{"formula": "Lu2ReC2", "sg": "Pnma", "case": "r2SCAN structure, axes b < a < c", "xc": "r²SCAN + SOC", "specific Sharvin conductance, (001) plane [×10¹⁵ S/m²]": 0.227, "specific Sharvin conductance, (100) plane [×10¹⁵ S/m²]": 0.283, "specific Sharvin conductance, (010) plane [×10¹⁵ S/m²]": 0.301, "specific Sharvin conductance, (110) plane [×10¹⁵ S/m²]": 0.311, "specific Sharvin conductance, (101) plane [×10¹⁵ S/m²]": 0.259, "specific Sharvin conductance, (011) plane [×10¹⁵ S/m²]": 0.310}
{"formula": "a-InGaO (In:Ga = 1:2)", "case": "O atom (bonded to 2 In and 1 Ga; to 2 In and 2 Ga without the defect; 3.84 Å from the defect) at an O vacancy holding two H (charge +2; as one H on metal and a hydroxyl; the missing O was bonded to 1 In and 2 Ga; nearest metals Ga at 1.8 Å, In at 2.1 Å, Ga at 2.2 Å, In at 3.3 Å and Ga at 3.6 Å)", "xc": "LAK on r²SCAN geometries", "remark": "such values missed their lab check; a learned potential made the glass; the structure isn't a minimum in HSE06", "¹⁷O quadrupole coupling C_Q (eQV_zz/h) [MHz]": 5.97}
{"formula": "amorphous InGaZnO4 (cooled at 3 K/ps)", "case": "O atom (bonded to 1 In, 1 Ga and 2 Zn; 3.07 Å from the defect) at an O vacancy (charge +2; the missing O was bonded to 1 In, 1 Ga and 2 Zn; nearest metals Zn at 2.1 Å, Zn at 2.3 Å, In at 2.5 Å, Zn at 3.0 Å and Ga at 3.1 Å)", "xc": "LAK on r²SCAN geometries", "remark": "such values missed their lab check; a learned potential made the glass; includes a lasting rearrangement of the glass", "¹⁷O quadrupole coupling C_Q (eQV_zz/h) [MHz]": -1.38}
{"formula": "pristine NiAl(110)", "case": "surface Al atom (bonded to 6 Ni and 4 Al, and to N and Si of the adsorbate; level with the adsorbate-free surface's top heavy atom) beside reacted trisilylamine (split into H7NSi3 (on Al and Ni) and 2 × H (on Ni)), 1.08 nm⁻² coverage", "xc": "r²SCAN on r²SCAN+rVV10 geometries", "remark": "other products may be lower", "Bader effective charge of aluminum in the ground state [e]": 1.91, "Al Bader charge (core-hole state, incl. hole charge) [e]": 0.47}
{"formula": "bond-cleaving attack of water, assisted by F⁻, on the Si–N bond of the Si3N4 cluster model Si(NHSiH3)2F-NHSiH3 in the aqueous phase", "case": "associative attack at 1 molar etchant, with 3 more water molecules included explicitly", "xc": "ωB97M-V/C-PCM//B3LYP-D4", "remark": "this method missed its lab check; ωB97M-V's Si-N barriers are far below those from measured etch rates", "Gibbs energy of activation at 25 °C taken as the largest increase from the reactants or any preceding minimum [kJ mol⁻¹]": 62.7, "per-bond log10 TST rate (rate in s⁻¹) for 1 M etchant at T = 25 °C": 1.8}
{"formula": "a-Al2O3 (7.2 OH/nm²)", "case": "C atom (bonded to O and Ru; one of 2 alike) of intact adsorbed RuCpEt(CO)2, 0.90 nm⁻² coverage", "xc": "r²SCAN ΔSCF on r²SCAN+rVV10 geometries", "remark": "not checked against measurements; one small patch, and a learned potential made the glass; the surface is metastable, as it has a lower form", "core-level C 1s binding-energy shift (relative to C bonded to O and Ru in gaseous RuCpEt(CO)2) [eV]": -0.07, "initial-state part of the C 1s shift (relative to C bonded to O and Ru in gaseous RuCpEt(CO)2) [eV]": 0.66, "final-state (screening) part of the C 1s shift (relative to C bonded to O and Ru in gaseous RuCpEt(CO)2) [eV]": -0.73}
{"formula": "clean Ru(0001) surface", "case": "(cyclopentadienyl)trimethoxohafnium adsorbed on a full inhibitor layer of butanethiol (bound by BuSH → C4H9S* + ½ H2; 5.7 per nm²), less one molecule per cell,, 1.57 nm² slab cell, gas phase at 10 Pa", "xc": "transition-state theory on rev-vdW-DF2//r²SCAN+rVV10", "remark": "not checked against measurements; with estimated vibrations", "log10 of the equilibrium fractional coverage by the intact molecule at 250 °C, ignoring reactions": -10.1}
{"formula": "(101)-oriented alpha-cristobalite SiO2 with 4.9 Q3 Si-OH surface sites per nm²", "case": "band of the antisymmetric Si-O stretch of O bonded to two Si (one mode per cell) at the reacting site after the step O-SiH3* + H2O → O-SiH2(OH)* + H2 (earlier: SiH3(NiPr2) binds at O-H and loses NiPr2 as HNiPr2), 1.6 nm² surface cell", "xc": "r²SCAN+rVV10", "remark": "not checked against measurements; the product may have lower forms", "IR intensity per cell from the dynamic dipole normal to the surface [km/mol]": 280}
{"formula": "gas-phase DI channel e⁻ + GaOI → 2e⁻ + GaI⁺ + O", "xc": "ωB97M-V//ωB97X-D3(BJ)", "remark": "not checked against measurements", "0 K thermochemical threshold energy [eV]": 12.13}
{"formula": "O vacancy in the vicinity of the a-In2O3/a-HfO2 interface", "case": "at a depth of 1.3 Å in amorphous In2O3 from interface 1, with 1 Hf and 3 In nearest neighbors", "xc": "TASK", "remark": "one site in one model; one charge is only metastable; the glass itself may hold the carrier; a nearby site is lower; a lower state of another sort isn't counted; not converged with the cell's size; a lower structure may be missing; the same calculation in HSE06 missed its lab check", "(+2/0) charge transition level above the VBM of amorphous In2O3 [eV]": 2.57}
{"formula": "monoclinic ordered In0.125Al0.875N", "sg": "Cm", "case": "interstitial titanium atom (Ti(i)), alloy with ordered site occupancies", "xc": "DD-RSH-CAM", "remark": "a lower state may be missing; this method missed its lab check on levels", "photoluminescence linewidth at 300 K for recombination of a valence-band hole with the defect in charge state +2 [eV]": 0.65}
{"formula": "the gas-phase reaction GeI2 → GeI + I", "xc": "a collision-limit estimate on r²SCAN-D4//PBE0-D3(BJ)", "remark": "not checked against measurements; spin-orbit coupling is treated only roughly", "maximum possible log10 k∞ at 200 °C, k∞ in s⁻¹": -13.0, "maximum possible log10 k∞ at 300 °C, k∞ in s⁻¹": -8.0, "maximum possible log10 k∞ at 400 °C, k∞ in s⁻¹": -4.5}